Q: What does DFT-r2SCAN give for the (110) face of cubic intermetallic IrCoAl₂ (space group Fm3̄m) (slab thickness = 12.4 Å)?
A: The electronic density of states near the Fermi level (within about 0.2 eV) is 0.374 states/eV per atom.